Calculated properties

With HSE06 hybrid DFT, we obtain for Cu2BiMnSe4 [I-42m, no. 121] (cell parameters taken from Cu2InMnSe4) a net magnetization of 0.50 μ_B/atom. With HSE06 hybrid DFT, we obtain for BeCdHgSe$_3$ [No. 156] (-0.5% equibiaxial strain in (0001)) a unit-cell parameter a of 4.089 Å, a c of 10.30 Å, a mass density of 6.222 g/cm3, a mean nearest-neighbour (NN) spacing of 2.438 Å, a minimum first-shell distance around Se of 2.184 Å and a longest center-to-vertex distance in the Se coordination polyhedron of 2.633 Å. Calculations on Al$_5$NPSb$_3$ [No. 8] with SevenNet-l3i5 (machine-learned potential) (remark: doubtful: it relaxed to a cell whose proportions differ from the given one's by over 8%) yield a formation enthalpy of -0.26 eV per atom. Calculations on CH$_3$N$_3$O$_2$S [No. 2] (pressure: 1.5 GPa) with rVV10 yield a lowest zone-centre optic mode frequency (negative when imaginary) of 53.44 cm⁻¹.